Computed values

Li2TlInI4 [P2/m] was studied in MACE-MPA-0 (machine-learned potential), where its volume equals 35.6 Å³/atom.